Computed values

We ran HSE06 on the (001) surface of ZrCo4Ge6 in I-42m (4.3 Å film) and found that its work function is 5.02 eV.
We ran optB88-vdW on the (11-20) surface of LuCuSi in P63/mmc (8.1 Å film) (remark: doubtful: it includes the strain energy of another functional's geometry) and found that its surface energy is 1.74 J/m².
When Ni incorporated on the Co sublattice (Ni_Co) in Rh7Co in Fm-3m (substituted fraction x = 1/4) is calculated with r2SCAN+rVV10 (remark: not the ground state), the substitution energy is 0.02 eV.
When Ta incorporated on the vanadium sublattice (Ta_V) in ZrV2B2 in I4/mmm (substituted fraction x = 1/10) is calculated with N12, the substitution energy is 0.70 eV.
When the (001) surface of ZnAs2 in P43212 (14.5 Å film) is calculated with HSEsol, the theoretical band gap is 1.80 eV. Experimentally, bulk ZnAs2 (P21/c) has a band gap of 0.92 eV.
We ran HSEsol on Ta2WSn in Ama2 and found that its density of states within about 0.4 eV of the Fermi level is 0.321 states/eV per atom.
We ran r2SCAN on Sn incorporated on the In sublattice (Sn_In) (site 1 of 3) in AuInBi in P3m1 (substituted fraction x = 1/12) and found that its density of states within about 0.4 eV of the Fermi level is 0.376 states/eV per atom.
When Mg2Pd3Sn in C2/m is calculated with HSE06, the theoretical band gap is 0.00 eV.
When Ca2LaN2(11-20) surface in R-3m (thickness t = 5.5 Å) is calculated with r2SCAN, the surface energy is 1.11 J/m².
We ran HSE03 on PrAlH6(11-20) surface in R-3m (thickness t = 9.4 Å) and found that its electron affinity is 3.19 eV.
When delafossite copper indium oxide is calculated with HSE06, the theoretical widest gap near the Fermi level is 1.704 eV and the theoretical gap between filled and empty levels is 1.704 eV.
We ran HSE06 on TiWN in I41md and found that its density of states within about 0.4 eV of the Fermi level is 0.394 states/eV per atom.